Simulation summary

Fe2Pd8Ag intermetallic, (100) film, thickness t ≈ 13 Å (ordered-cell indices), Mn substitution at the outermost Fe sites by DFT (r2SCAN) → calculated band gap 0.00 eV
monoclinic AgSi2Bi3 (Cc, No. 9) by hybrid DFT (HSE06) → calculated band gap 0.00 eV
NiIn6Bi2 (P-62m), (10-10) surface, 13.8 Å film by DFT (r2SCAN) → calculated band gap 0.00 eV
orthorhombic magnesium iridium phosphide MgIrP (Pnma, No. 62) by DFT-PBEsol → calculated band gap 0.00 eV